DFT results

C10H15Cl2CrO in P-1 / r2SCAN+rVV10 shifted to the HSE06 gap / computed excess of the optical onset over the energy gap: 0.05 eV / direct absorption onset at α = 10 μm⁻¹: 3.94 eV / direct absorption coefficient at 589 nm: 0.00 per μm / limiting efficiency of a 0.5-micrometre-thick solar cell based on the direct absorption spectrum: 5.1 %
rubidium lutetium copper sulfide (RbLuCuS3) in Cmcm / HSE06 / computed band gap Eg: 0.4 eV
YCu3Au2 intermetallic in P6/mmm / r2SCAN / volume-normalized absorption cross section of a small nanosphere in water (400–700 nm): 27 μm²/μm³ / volume-normalized absorption cross section of a small nanosphere in water (700–1350 nm): 4.5 μm²/μm³
HfCrSi in Pnma / r2SCAN / DOS at EF: 0.53 per eV per atom